First-principles data

OH-terminated amorphous HfO₂ (6.7 OH nm⁻²), surface Hf atom (bonded to 6 O, and to F of the adsorbate; 3.1 Å below the adsorbate-free surface's top heavy atom) beside intact adsorbed WF6, coverage 0.84 per nm²; r2SCAN ΔSCF on r2SCAN+rVV10 geometries (remark: its lab check passed, but had no case like this; one small patch, and a learned potential made the glass; partly dissociated, with a bond stretched by over 18%; a bond of the surface opens; less sure for a transition metal in a compound); EB(Hf 4f7/2) − EB(substrate Hf 4f7/2): 0.73 eV; initial-state Hf 4f7/2 chemical shift referenced to the substrate signal: 0.62 eV; final-state (screening) contribution to the Hf 4f7/2 binding energy shift from the substrate line: 0.11 eV
low-cristobalite SiO₂ (101) facet terminated by single silanols at 4.9/nm², Hf atom (in C7H12HfNS; bonded to N, 5 C and S, and to O of the surface) of the adsorbed product of the step O-Hf(C5H5)(NMe2)2* + H2S → O-Hf(C5H5)(NMe2)(SH)* + HNMe2 (earlier: HfCp(NMe2)3 binds at O-H and loses NMe2 as HNMe2), coverage 0.61 per nm²; r2SCAN ΔSCF on r2SCAN+rVV10 geometries (remark: not checked against measurements; the product may have lower forms; less sure for a transition metal in a compound); Hf 4f7/2 CLS (reference: Hf coordinated to 3 N and 5 C in a free CpHf(NMe2)3 molecule): 1.23 eV; initial-state part of the Hf 4f7/2 shift (relative to Hf bonded to 3 N and 5 C in gaseous HfCp(NMe2)3): 1.67 eV; final-state (screening) part of the Hf 4f7/2 shift (relative to Hf bonded to 3 N and 5 C in gaseous HfCp(NMe2)3): -0.44 eV
OH-terminated amorphous Al₂O₃ (7.2 OH nm⁻²), Hf atom (in C12H33HfN4; bonded to 4 N, and to O of the surface) of reacted Hf(NEtMe)4 (turned into C12H33HfN4 (with H from the slab, on O)), coverage 0.45 per nm²; PBEsol ΔSCF on r2SCAN+rVV10 geometries (remark: not checked against measurements; one small patch, and a learned potential made the glass; the surface is metastable, as it has a lower form; other products may be lower; less sure for a transition metal in a compound); Hf 4f7/2 binding energy shift relative to Hf bonded to 4 N in gas-phase Hf(NEtMe)4: 0.54 eV
Ru(0001) (clean surface), Hf atom (bonded to 4 O, and to Ru of the surface) of intact adsorbed Hf(OMe)4, coverage 0.99 per nm²; r2SCAN ΔSCF on r2SCAN+rVV10 geometries (remark: not checked against measurements; less sure for a transition metal in a compound); core-level Hf 4f7/2 binding-energy shift (relative to Hf bonded to 4 O in gaseous Hf(OMe)4, after adding the adsorbate-free surface's work function): -1.26 eV; initial-state part of the Hf 4f7/2 shift (relative to Hf bonded to 4 O in gaseous Hf(OMe)4, after adding the adsorbate-free surface's work function): 1.51 eV; final-state (screening) part of the Hf 4f7/2 shift (relative to Hf bonded to 4 O in gaseous Hf(OMe)4, after adding the adsorbate-free surface's work function): -2.77 eV
β-Si3N4(0001) with 6.0 NH2 and 6.0 NH per nm², Hf atom (bonded to 4 O, and to N of the surface) of intact adsorbed Hf(OiPr)4, coverage 0.67 per nm²; r2SCAN ΔSCF on r2SCAN+rVV10 geometries (remark: not checked against measurements; less sure for a transition metal in a compound); core-level Hf 4f7/2 binding-energy shift (relative to Hf bonded to 4 O in gaseous Hf(OiPr)4): -1.15 eV; initial-state part of the Hf 4f7/2 shift (relative to Hf bonded to 4 O in gaseous Hf(OiPr)4): -0.28 eV; final-state (screening) part of the Hf 4f7/2 shift (relative to Hf bonded to 4 O in gaseous Hf(OiPr)4): -0.87 eV
Ir(111) (clean surface), Hf atom (in HfI3; bonded to 3 I, and to 3 Ir of the surface) of reacted HfI4 (split into HfI3 (on Ir) and I (on Ir)), coverage 0.98 per nm²; r2SCAN ΔSCF on r2SCAN+rVV10 geometries (remark: not checked against measurements; other products may be lower; less sure for a transition metal in a compound); Hf 4f7/2 BE shift from Hf with 4 bonded I neighbors in HfI₄ vapor (WF of the adsorbate-free surface added): -2.33 eV; initial-state (IS) shift of the Hf 4f7/2 core-electron binding energy from that of Hf attached to 4 I in gaseous HfI₄, corrected by adding the adsorbate-free surface's work function: -0.11 eV; core-hole screening part of ΔEB(Hf 4f7/2) relative to Hf coordinated by 4 I in HfI₄(g), with the adsorbate-free work function Φ added: -2.22 eV
Si(100)-(2×1), with one H on each dimer atom, Hf atom (in C3H9HfO3; bonded to 3 O, and to Si of the surface) of the adsorbed product of the step Si-H* + Hf(OMe)4 → Si-Hf(OMe)3* + MeOH, coverage 0.85 per nm²; r2SCAN ΔSCF on r2SCAN+rVV10 geometries (remark: not checked against measurements; the product may have lower forms; less sure, as electrons probably drifted into a level that the hole pulls down; less sure for a transition metal in a compound); core-level Hf 4f7/2 binding-energy shift (relative to Hf bonded to 4 O in gaseous Hf(OMe)4): -0.68 eV; final-state (screening) part of the Hf 4f7/2 shift (relative to Hf bonded to 4 O in gaseous Hf(OMe)4): -1.82 eV
hydroxylated β-Ga₂O₃(010) surface with 5.8 terminal and 5.8 bridging OH groups per nm², Hf atom (in Cl3Hf; bonded to 3 Cl, and to 3 O of the surface) of the adsorbed product of the step O-H* + HfCl4 → O-HfCl3* + HCl, coverage 0.73 per nm²; PBEsol ΔSCF on r2SCAN+rVV10 geometries (remark: not checked against measurements; the product may have lower forms; less sure for a transition metal in a compound); Hf 4f7/2 CLS relative to Hf coordinated to 4 Cl in an isolated HfCl₄ molecule: -1.99 eV
hydroxylated m-ZrO₂(001) at a bridging OH coverage of 7.5 nm⁻², Hf atom (in Cl3Hf; bonded to 3 Cl, and to 3 O of the surface) of the adsorbed product of the step O-H* + HfCl4 → O-HfCl3* + HCl, coverage 0.93 per nm²; r2SCAN ΔSCF on r2SCAN+rVV10 geometries (remark: not checked against measurements; the product may have lower forms; less sure for a transition metal in a compound); Hf 4f7/2 CLS relative to Hf coordinated to 4 Cl in an isolated HfCl₄ molecule: -2.47 eV; Hf 4f7/2 XPS shift due to initial-state effects, relative to Hf with 4 bonded Cl neighbors in HfCl₄ vapor: -1.30 eV; final-state contribution to the Hf 4f7/2 core-level shift relative to Hf bonded to 4 Cl in gas-phase HfCl₄: -1.17 eV